compound & space group & method & result \\
\hline
NaAgPuBr6 & P-31c & r2SCAN+U & μ_0M_s 0.17 T \\
Ba3SnRuO7 & I4mm & HSE06 & calculated E_gap 0.00 eV \\
CuAu8In2 & C2/m & r2SCAN & average Bader charge of Cu 0.36 e; average Bader charge of Au -0.28 e; average Bader charge of In 0.94 e \\
Ag3PdCl7 & Cm & HSE06 & calculated lowest direct bandgap 1.23 eV; calculated band gap including spin-orbit coupling 1.05 eV \\
Cs2NbCl5F & I4mm & r2SCAN+rVV10 & magnetic moment 0.00 μ_B/atom \\
Y3Te4 & C2/m & r2SCAN+rVV10 & 4d-projected electron count per Y site in the occupied bands 2.0; 5s-projected electron count per Te site in the occupied bands 1.7; mean energy of the filled tellurium 5s states measured from the Fermi level -12.04 eV; 5p-projected electron count per Te site in the occupied bands 4.6; mean energy of the filled tellurium 5p states measured from the Fermi level -3.64 eV \\
Yb2Be2NiSi2O10 & P2_1/c & r2SCAN+U shifted to the HSE06 gap & threshold energy for direct absorption of 1 per micrometer 3.73 eV; calculated blueshift of the absorption onset from the bandgap 0.01 eV; threshold energy for direct absorption of 10 per micrometer 3.75 eV; direct-transition absorption coefficient α(589 nm) 0.00 per μm; ideal PCE at 0.5 μm absorber thickness (direct transitions only) 0.5 % \\
Sr3Ag4Au4 & Immm & r2SCAN & average Bader charge of Sr 1.45 e; average Bader charge of Ag -0.23 e; average Bader charge of Au -0.86 e \\